Simulation summary

Crystal, Space group, Case, Theory, Remark, Result
ordered In0.75Al0.25Sb, No. 215, small electron polaron, r²SCAN+rVV10, no self-trapped carrier was found, trapping energy 0.00 eV
Ag2 B1 In1 S4, No. 82, self-trapped hole polaron, DFT-r2SCAN, no self-trapped carrier was found, trapping energy 0.00 eV
Ge2 Mg1 O7 Sr2, No. 113, small electron polaron, DFT-r2SCAN, -, trapping energy 0.29 eV; level below conduction band 2.46 eV; distortion energy 2.17 eV
Janus SnSeS, P3m1, self-trapped electron, r²SCAN+rVV10, no self-trapped carrier was found, trapping energy 0.00 eV
ordered Mg0.75Hg0.25Se, No. 215, self-trapped hole polaron, r²SCAN+rVV10, -, trapping energy 0.07 eV; level above valence band 0.85 eV; distortion energy 0.78 eV
Ga2 Ge1 N4 Zn1, No. 121, self-trapped hole polaron, DFT-r2SCAN, no self-trapped carrier was found, trapping energy 0.00 eV
Dy2 S4 Zn1, No. 62, self-trapped hole polaron, DFT-r2SCAN, no self-trapped carrier was found, trapping energy 0.00 eV
KS2O3, Cc, self-trapped electron, DFT-r2SCAN, -, trapping energy 2.16 eV; level below conduction band 4.17 eV; distortion energy 2.01 eV; hopping barrier 0.91 eV
Ba1 O3 Sr2, No. 164, small electron polaron, DFT-r2SCAN, no self-trapped carrier was found, trapping energy 0.00 eV
As1 Ca3 Cl3, No. 221, small electron polaron, r²SCAN+rVV10, no self-trapped carrier was found, trapping energy 0.00 eV
AgCu2TaSe4, P-42m, self-trapped electron, r²SCAN+rVV10, no self-trapped carrier was found, trapping energy 0.00 eV
Al1 Ba2 Se5 Y1, No. 2, self-trapped hole polaron, r²SCAN+rVV10, -, trapping energy 0.04 eV; level above valence band 0.55 eV; distortion energy 0.51 eV
C14H14N12O6Zn, No. 2, self-trapped hole polaron, r²SCAN+rVV10, -, trapping energy 0.51 eV; level above valence band 1.72 eV; distortion energy 1.21 eV
BaHgSe2, Pmc21, self-trapped hole, r²SCAN+rVV10, -, trapping energy 0.05 eV; level above valence band 0.41 eV; distortion energy 0.36 eV
La2Si2O7, C2/m, self-trapped hole, DFT-r2SCAN, -, trapping energy 0.86 eV; level above valence band 2.24 eV; distortion energy 1.38 eV; hopping barrier 0.44 eV
Bi1 Ga1 Te1, No. 8, small electron polaron, r²SCAN+rVV10, no self-trapped carrier was found, trapping energy 0.00 eV